Cu/Cu(111), single adatom at a B-type step with alternating Cu and Mg edge atoms / transition-state theory on RPBE with r²SCAN+rVV10's prefactor (remark: the same calculation in r2SCAN+rVV10 missed its lab check on barriers; the adatom is metastable, as it's lower once it enters or rearranges the surface; the added element's arrangement is assumed) / Γ_hop per path for step descent at 25 °C 43000 s⁻¹ / Γ_hop per path for step descent at 100 °C 1.9e+06 s⁻¹ / Γ_hop per path for step descent at 250 °C 1.5e+08 s⁻¹ / Γ_hop per path for step descent at 400 °C 1.6e+09 s⁻¹
Rh/Rh(111), single adatom at a B-type step with alternating Rh and Ti edge atoms / transition-state theory on r²SCAN+rVV10 with PBEsol's prefactor (remark: this method missed its lab check on barriers; the adatom is metastable, as it's lower once it enters or rearranges the surface; the slab's magnetism may be an artefact; the added element's arrangement is assumed) / Γ_hop per path for step descent at 25 °C 1.1 s⁻¹ / Γ_hop per path for step descent at 100 °C 340 s⁻¹ / Γ_hop per path for step descent at 250 °C 220000 s⁻¹ / Γ_hop per path for step descent at 400 °C 8e+06 s⁻¹
a single Ir adatom at a B step (with a triangular microfacet), with Zn in every second site of its edge, of Ir(111) / transition-state theory on r²SCAN+rVV10 (remark: this method missed its lab check on barriers; the adatom is metastable, as it's lower once it enters or rearranges the surface; the added element's arrangement is assumed) / Γ_hop per path for step descent at 25 °C 1.8e-07 s⁻¹ / Γ_hop per path for step descent at 100 °C 0.0012 s⁻¹ / Γ_hop per path for step descent at 250 °C 27 s⁻¹ / Γ_hop per path for step descent at 400 °C 7000 s⁻¹
a single Ru adatom at a B step (with a triangular microfacet), with Zn in every third site of its edge, of Ru(0001) / transition-state theory on RPBE with PBEsol's prefactor (remark: the same calculation in r2SCAN+rVV10 missed its lab check on barriers; functionals disagree on its spin; the added element's arrangement is assumed) / Γ_hop per path for step descent at 25 °C 15 s⁻¹ / Γ_hop per path for step descent at 100 °C 2800 s⁻¹ / Γ_hop per path for step descent at 250 °C 1.1e+06 s⁻¹ / Γ_hop per path for step descent at 400 °C 2.9e+07 s⁻¹
single copper adatom at the B-type step edge, with its triangular microfacet, on aluminum (111) / transition-state theory on PBEsol with r²SCAN+rVV10's prefactor (remark: the same calculation in r2SCAN+rVV10 missed its lab check on barriers) / Γ_hop per path for step descent at 25 °C 970000 s⁻¹ / Γ_hop per path for step descent at 100 °C 1.9e+07 s⁻¹ / Γ_hop per path for step descent at 250 °C 5.8e+08 s⁻¹ / Γ_hop per path for step descent at 400 °C 3.8e+09 s⁻¹